Task: estimate the r2SCAN result for orthorhombic Ti4AuIn (space group Cmmm).
Answer: mean Bader charge (Au) -1.61 e and mean Bader charge (In) -0.30 e

Task: estimate the r²SCAN+U result for tetragonal AlCrSnO6 (space group P42nm).
Answer: mean Bader charge (Al) 2.60 e, mean Bader charge (Cr) 2.23 e, mean Bader charge (Sn) 2.61 e and mean Bader charge (O) -1.24 e

Task: estimate the r²SCAN+rVV10 result for monoclinic K3Sc2VSe6 (space group C2/m).
Answer: mean Bader charge (K) 0.78 e, mean Bader charge (Sc) 1.82 e, mean Bader charge (V) 1.47 e and mean Bader charge (Se) -1.24 e

Q: What does r2SCAN give for tetragonal SrRhPdSb2 (space group P4/nmm)?
A: The mean Bader charge (Sr) is 1.42 e, the mean Bader charge (Rh) is -0.85 e, the mean Bader charge (Pd) is -0.57 e and the mean Bader charge (Sb) is 0.00 e.

Task: estimate the r2SCAN result for tetragonal MgPd2PtB (space group P4/mmm).
Answer: mean Bader charge (Mg) 1.64 e, mean Bader charge (Pd) -0.44 e, mean Bader charge (Pt) -0.93 e and mean Bader charge (B) 0.18 e

Task: estimate the r2SCAN result for orthorhombic HfZr2Ir2PdAl3 (space group Amm2).
Answer: mean Bader charge (Hf) 1.71 e, mean Bader charge (Zr) 1.66 e, mean Bader charge (Ir) -3.09 e, mean Bader charge (Pd) -3.06 e and mean Bader charge (Al) 1.40 e

Q: What does r²SCAN+rVV10 give for GeS2 (space group Ibam)?
A: The mean Bader charge (Ge) is 1.44 e and the mean Bader charge (S) is -0.72 e.

Q: What does r2SCAN give for rhombohedral Hf2WMn3 (space group R-3m)?
A: The mean Bader charge (Hf) is 1.34 e, the mean Bader charge (W) is -1.04 e and the mean Bader charge (Mn) is -0.55 e.

Q: What does r2SCAN give for cubic NiMn5S8 (space group F-43m)?
A: The mean Bader charge (Ni) is 0.68 e, the mean Bader charge (Mn) is 1.31 e and the mean Bader charge (S) is -0.90 e.

Task: estimate the r²SCAN+U result for cubic Cu6SnO8 (space group Fm-3m).
Answer: mean Bader charge (Cu) 1.12 e, mean Bader charge (Sn) 2.52 e and mean Bader charge (O) -1.15 e

Q: What does r²SCAN+rVV10 give for trigonal Cs2LiIrCl6 (space group P-3m1)?
A: The mean Bader charge (Cs) is 0.88 e, the mean Bader charge (Li) is 0.91 e, the mean Bader charge (Ir) is 1.01 e and the mean Bader charge (Cl) is -0.61 e.

Task: estimate the r²SCAN+U+rVV10 result for rhombohedral Fr2VI6 (space group R-3m).
Answer: mean Bader charge (Fr) 0.83 e, mean Bader charge (V) 1.45 e and mean Bader charge (I) -0.52 e